Calculated properties

zinc-blende GaAs (F-43m) was studied in PET-OMat-S+D3(BJ) (machine-learned potential), where its longitudinal speed of sound in a polycrystal equals 4.759 km/s, its transverse speed of sound in a polycrystal equals 2.736 km/s and its elastic Debye temperature equals 318.2 K. Experimentally, GaAs (F-43m) has a longitudinal speed of sound of 5.12 km/s, a transverse speed of sound of 3.35 km/s (300 K) and a Debye temperature of 344 K (zincblende, 300 K).

Within PET-MAD-S 1.6 (machine-learned potential), Al6P3SbAs2 (Pm, No. 6) is found to have a longitudinal speed of sound in a polycrystal of 6.179 km/s, a transverse speed of sound in a polycrystal of 3.549 km/s and an elastic Debye temperature of 414.7 K.

Within SevenNet-l3i5+D3(BJ) (machine-learned potential), In2GaAlSb4 (Cm, No. 8) is found to have a longitudinal speed of sound in a polycrystal of 3.447 km/s, a transverse speed of sound in a polycrystal of 1.653 km/s and an elastic Debye temperature of 174.8 K.

MgCd2Zn3O6 (P31m, No. 157) was studied in PBEsol, where its longitudinal speed of sound in a polycrystal equals 5.357 km/s, its transverse speed of sound in a polycrystal equals 2.314 km/s and its elastic Debye temperature equals 330.1 K.

3C-SiC (F-43m) was studied in MACE-MPA-0+D3(BJ) (machine-learned potential), where its longitudinal speed of sound in a polycrystal equals 11.64 km/s, its transverse speed of sound in a polycrystal equals 7.065 km/s and its elastic Debye temperature equals 1067 K. As measured, SiC (F-43m) has a longitudinal speed of sound of 11.2 km/s (cubic) and a Debye temperature of 1200 K (3C, 300 K). As measured, SiC (phase not stated) has a transverse speed of sound of 7.2 km/s (ceramic, armour-grade tile, density 3.155 g/cm3, ultrasonic).

Within GFN1-xTB (tight binding), zinc-blende SiGe is found to have a longitudinal speed of sound in a polycrystal of 5.967 km/s, a transverse speed of sound in a polycrystal of 3.294 km/s and an elastic Debye temperature of 383.5 K.

Within LDA, germanium-I is found to have a longitudinal speed of sound in a polycrystal of 5.178 km/s, a transverse speed of sound in a polycrystal of 3.182 km/s and an elastic Debye temperature of 374.0 K. In experiments on it, the longitudinal speed of sound is 5400 m/s, the transverse speed of sound is 3.26 km/s and the Debye temperature is 375 K (single crystal, from elastic constants, measured elastic constants).

Ti2SiGeO8 (Immm, No. 71) was studied in PBEsol, where its longitudinal speed of sound in a polycrystal equals 9.396 km/s, its transverse speed of sound in a polycrystal equals 5.302 km/s and its elastic Debye temperature equals 829.0 K.

cubic strontium hafnate was studied in PBEsol, where its longitudinal speed of sound in a polycrystal equals 6.448 km/s, its transverse speed of sound in a polycrystal equals 3.715 km/s and its elastic Debye temperature equals 512.7 K. Experiment gives SrHfO3 (orthorhombic perovskite, Pnma) a longitudinal speed of sound of 6118 m/s, or 6.118 km/s (ceramic, 298 K, 91% dense, ultrasonic pulse-echo), a transverse speed of sound of 3531 m/s (ceramic, 298 K, 91% dense, ultrasonic pulse-echo) and a Debye temperature of 490 K (ceramic, from elastic constants, 91% dense, ultrasonic pulse-echo).

Li4Cd2SnGeS8 (Pm, No. 6) was studied in PBEsol, where its longitudinal speed of sound in a polycrystal equals 4.249 km/s, its transverse speed of sound in a polycrystal equals 2.144 km/s and its elastic Debye temperature equals 256.9 K.

Within LDA, BN (F-43m) is found to have a longitudinal speed of sound in a polycrystal of 16.15 km/s, a transverse speed of sound in a polycrystal of 10.63 km/s and an elastic Debye temperature of 1935 K. In experiments on it, the longitudinal speed of sound is 16000 m/s (zinc blende, orientational average, inelastic X-ray scattering), the transverse speed of sound is 11200 m/s, or 11.2 km/s (zinc blende, orientational average, inelastic X-ray scattering) and the Debye temperature is 1700 K (zincblende, derived from infrared spectrum, infrared spectroscopy).

Within PET-OMat-S (machine-learned potential), Al2InB3Sb5As (P1) is found to have a longitudinal speed of sound in a polycrystal of 4.599 km/s, a transverse speed of sound in a polycrystal of 2.645 km/s and an elastic Debye temperature of 303.6 K.